HSE06 hybrid DFT predicts that H_i near the SiO₂/Al₀.₂₅Ga₀.₇₅N interfaces (polar faces of Al₀.₂₅Ga₀.₇₅N) (2.6 Å into Al₀.₂₅Ga₀.₇₅N from interface 2, N face (0001̄) of Al₀.₂₅Ga₀.₇₅N against SiO₂, bonded to 1 N at charge +1 and to 3 Al at charge -1) (remark: one site in one model; a metastable level; the H stays a proton, with its electrons on the stack's own atoms; its depth differs with its charge; this method missed its lab check; includes rebonding) has a Franck–Condon (vertical) charge transition level, -1 → 0, above the Al₀.₂₅Ga₀.₇₅N valence band edge of 0.68 eV, an energy gained by relaxing the defect in charge state 0 from the geometry of charge state -1 of 1.74 eV and a ΔQ (0/-1) of 8.0 amu^½ Å.